Computed values

According to HISS, HfZrTi$_{4}$N$_{6}$ (P3m1) has a density of states within about 0.4 eV of the Fermi level of 0.311 states/eV per atom.